CaAlSn2 in I4/mmm | DFT-r2SCAN | average imaginary part of the interband relative permittivity (800–2500 nm): 18